| Formula | Symmetry | Functional | Result |
|---|---|---|---|
| LiCuPuSe3 | Cmcm, #63 | DFT (r2SCAN) | closest Cu–Se contact distance 2.40 angstrom; closest Pu–Se contact distance 2.82 angstrom; closest Li–Se contact distance 2.93 angstrom |
| La2YSn | P4/mmm | DFT (r2SCAN) | principal EFG component V_zz at the Sn site -1.62 ×10²¹ V/m²; electric field gradient asymmetry η at the tin nucleus 0.00 |
| Sc3RuGaAl2Ge2 | Amm2, #38 | DFT (r2SCAN) | stiffness matrix element C11 208 GPa; stiffness matrix element C12 74.0 GPa; stiffness matrix element C13 79.1 GPa; stiffness matrix element C22 197 GPa; stiffness matrix element C23 49.9 GPa; stiffness matrix element C33 192 GPa |
| SrTiOsO6 | C2, #5 | DFT (r2SCAN) | magnitude of the Os spin magnetic moment with spin-orbit coupling 0.77 Bohr magnetons |